Computed values

Within r²SCAN+rVV10, the band of the Si-O stretch of O bonded to Hf and Si (mixed with the Hf-O stretch of O bonded to Hf and Si; one mode per cell) at the reacting site after the step O-HfCl3* + H2S → O-HfCl2(SH)* + HCl (earlier: HfCl4 binds at O-H and loses Cl as HCl) on hydroxylated α-cristobalite SiO$_2$(101) (single silanols, 4.9 OH/nm²) (1.6 nm² supercell) (remark: such values missed their lab check in r2SCAN+rVV10; the product may have lower forms) is found to have a harmonic vibrational frequency of 1030 cm-1 and an ω$_{harm}$ (D in place of H) of 1032 cm-1.